Calculated properties

AlZn$_3$Sc$_4$ (#166) | r2SCAN | density ρ 4.47 g cm⁻³ | signed distance to the hull of all other phases (positive above) -1 meV atom⁻¹ | E$_{coh}$ 3.44 eV/atom | total density of states (TDOS) at E$_F$ 0.70 per eV per atom
PdBr$_2$F (#71) | HSE06+D3 | formation energy -0.56 eV/atom
AgCu$_2$Y$_2$ (#127), V$_{Cu}^{0}$ | r2SCAN+rVV10 | change in total cell magnetization due to one vacancy 0.36 μB
gadolinium tritelluride (#63), H$_{i}$ | r2SCAN | E$_b$ of one added H atom -0.79 eV | change in cell volume induced by one extra hydrogen atom 8.6 Å3 | change in total magnetic moment of the cell on adding one H atom 0.00 μB